formula, space group, system, theory, remark, result
amorphous Ga-Zn oxide (Ga:Zn = 1:1), -, "Ga atom (neighbours O at 1.83, 1.84 and 1.91 Å; H at 1.73 Å; nearest metal Zn at 2.76 Å; 1.73 Å from the defect) at an O vacancy holding one H (charge 0; as H on metal; the missing O was bonded to 2 Ga and 1 Zn; nearest metals Ga at 1.8 Å, Ga at 2.0 Å, Zn at 2.4 Å, Ga at 3.6 Å and Ga at 3.7 Å)", HSE06 on r²SCAN geometries, a learned potential made the glass; this form is never the stable one in HSE06, Ns↑ − Ns↓ in the atom's PAW sphere 0.009 electrons; p spin population ρp inside the atom's PAW sphere 0.021 electrons; on-site d spin population (PAW sphere) 0.017 electrons
ordered Hf0.5Zr0.5O2, Pc, "Vac_Zr center, polar orthorhombic phase, Hf and Zr in alternate (001) planes, charge -1, spin 1/2, about C1 symmetry, nucleus: Hf with 7 O at 2.02 to 2.39 Å, 2.39 Å from the atom with the most spin", PBEsol on HSE06 geometries, the state is in doubt, N↑ − N↓ in the atom's Voronoi cell 0.001 electrons
substitutional N_O defect at the (010) 180° domain wall of Pca2_1 HfO2, -, "with the tetragonal pattern kept and the polar layers in register, charge -1, defect at (0.25, 0.75, 0.25) of the non-polar parent's cell, 3-fold O site, one defect per 106 Å² of wall, wall moving with oxygen staying in its cation tetrahedron", r²SCAN on r²SCAN+rVV10 geometries, "not checked against measurements; uncorrected for its images' field, which can attract the wall", "activation energy of the single wall step that crosses the defect, taken in the easier direction 0.288 eV; ΔE‡ of the domain-wall step through the defect, harder direction 0.289 eV; overall activation energy for the domain wall to cross the defect, easier direction 0.689 eV; overall activation energy for the domain wall to cross the defect, harder direction 0.691 eV"
reduced-density amorphous InGaZnO4 (ρ = 5.53 g cm⁻³), -, "Zn atom (bonded to 4 O; 3.37 Å from the defect) at interstitial H (charge +1; as a hydroxyl; nearest metals Zn at 2.3 Å, Ga at 2.4 Å, Zn at 2.8 Å, Zn at 2.9 Å and Zn at 3.1 Å)", HSE06 on r²SCAN geometries, such values missed their lab check; a learned potential made the glass, C_Q(⁶⁷Zn) 46.0 MHz
Si(100)-(2×1):Cl with one Cl on each dimer atom, -, "etch step (*Ge)2SiCl2 + HCl(g) → (*Ge)SiCl3 + *GeH (HCl breaking the Si-Ge back bond; once the site has reacted with 1 Cl2; Ge in place of three of the site's Si neighbours), 1.18 nm² cell", r²SCAN+rVV10, includes the strain of a crowded layer, Si-Cl distance of the newly formed bond in the product 2.08 Å; Ge-H distance of the newly formed bond in the product 1.55 Å
clean Ru(0001) vs. amorphous HfO2 with 6.7 OH/nm², -, "initial uptake of tetrakis(dimethylamido)hafnium after the inhibitor benzaldehyde (100 Pa; a full layer wherever it stays), precursor at 10 Pa", transition-state theory on optB88-vdW//r²SCAN+rVV10 (no better than guessing on published processes), "r2SCAN+rVV10 missed its lab check on sticking probabilities; first steps on ideal surfaces, not a film's selectivity; one patch of a glass that a learned potential made; this approach missed its lab check on selectivity; uptake on Ru(0001) may be too high", log10 of the uptake selectivity for Ru(0001) over HfO2 (ratio of rates) at 150 °C -1.6; log10 of the uptake selectivity for Ru(0001) over HfO2 (ratio of rates) at 250 °C -3.3; log10 of the uptake selectivity for Ru(0001) over HfO2 (ratio of rates) at 350 °C -4.4
Ruddlesden-Popper Sr2TiO4, -, "(001) film clamped to the lattice of LaNiO3, space group I4/mmm, the ideal Ruddlesden-Popper cell's axes a ≤ b", PBEsol on r²SCAN+rVV10 geometries, not checked against measurements, ⟨Z*aa⟩ of O -3.01 e; average O Born charge Z* parallel to b -3.01 e; mean Born effective charge Z*cc of O -2.58 e
gas-phase oxidative addition Rh(C2H4)(acac) + H2O → RhH(C2H4)(acac)(OH), -, acac: acetylacetonate, transition-state theory with Eckart tunneling on ωB97M-V//ωB97X-D3(BJ), this method missed its lab check on rates; may be far slower at low pressure, log10 of the per-collision reaction probability at 100 °C in the high-pressure limit -7.1; log10 of the per-collision reaction probability at 200 °C in the high-pressure limit -6.6; log10 of the per-collision reaction probability at 300 °C in the high-pressure limit -6.3; log10 of the per-collision reaction probability at 400 °C in the high-pressure limit -6.0
amorphous Ga-Zn-O with Ga:Zn = 1:5, -, "O atom (bonded to 1 Ga and 3 Zn; 3.85 Å from the defect) at interstitial H (charge -1; as a hydroxyl; nearest metals Zn at 2.5 Å, Zn at 2.5 Å, Zn at 2.6 Å, Zn at 2.6 Å and Zn at 3.1 Å)", HSE06 on r²SCAN geometries, "such values missed their lab check; a learned potential made the glass; metals trap two of the electrons, and in HSE06 such forms are almost never as stable as charge +1; includes a lasting rearrangement of the glass", C_Q(¹⁷O) 3.87 MHz
an isolated pair of neutral Sn and Hg atoms, -, "lowest electronic state found, relative to the separate atoms", scalar-relativistic ωB97M-V, not checked against measurements, E_int at R = 1.5 Å 39.79 eV; E_int at R = 1.6 Å 25.91 eV; E_int at R = 1.8 Å 10.81 eV; E_int at R = 2 Å 4.227 eV; E_int at R = 2.2 Å 1.371 eV; E_int at R = 2.4 Å 0.180 eV
bare Ag(111), -, "ordered monolayer of the thiol C12H10S (R-SH → RS* + ½ H2, R = biphenyl-4-yl)", optB88-vdW on rev-vdW-DF2 geometries, this kind of calculation missed its lab check; without the metal adatoms that real thiolates bind, "surface coverage that minimizes the energy per molecule (out of 3.47, 3.97 and 4.63) 3.47 molecules/nm²"
gas-phase dissociation Fe(CO)4(SMe2) → Fe(CO)4 + Me2S, -, -, r²SCAN-D4//ωB97X-D3(BJ), not checked against measurements; the double hybrid and the other functionals disagree; a ground state's spin is unsure, bond dissociation energy D_0 1.43 eV